{"formula": "ScBe2", "sg": "P6/mmm", "xc": "r2SCAN", "volume [Å³/atom]": 13.8}
{"formula": "LiPbF3", "sg": "Amm2", "case": "(031) surface", "xc": "r2SCAN", "surface energy [J/m2]": 0.45}
{"formula": "CuGaSe₂:Li ([Li] = 10^18.5 cm⁻³, growth temperature 650 °C, anion share 1, Cu share 0.75)", "xc": "HSE with 33% exact exchange", "log10 of the holes per cm³": 19.01, "acceptor level [eV]": 0.0408, "log10 of the compensating charge per cm³": 16.05, "supersaturation [eV]": -0.602}
{"formula": "orthorhombic Li₂ZnCl₄ (dilithium tetrachlorozincate)", "sg": "#65", "xc": "DD-RSH-CAM with spin-orbit coupling", "theoretical excess of the least direct gap over the band gap by DD-RSH-CAM [eV]": 0.06}
{"formula": "SnSe, doped with 10^19.83 cm⁻³ Na, grown at 300 °C with anion share 1", "xc": "VASP (PBEsol with hybrid band edges)", "log10 of the holes per cm³": 19.83, "log10 of the compensating charge per cm³": 15.24, "supersaturation [eV]": 0.111}
{"formula": "Th2Os", "sg": "P6/mmm", "case": "(11-20) surface", "xc": "r2SCAN+rVV10", "surface energy [J/m2]": 0.96}
{"formula": "(001)-oriented tetragonal Ru₂Sc₄CsTe₂ surface", "sg": "#123", "case": "another cut", "xc": "PBE", "surface energy [J/m2]": 0.38}
{"formula": "tetragonal ScBa₂O₃I", "sg": "#129", "xc": "HSE06+D3", "theoretical least direct gap [eV]": 4.33, "density [g/cm³]": 5.78, "energy above competing phases [meV/atom]": -2}